{"compound": "PbGeSi", "space_group": "C2/m, No. 12", "method": "r2SCAN meta-GGA", "Pb-site bond length averaged over the 4 nearest neighbours [angstrom]": 2.765}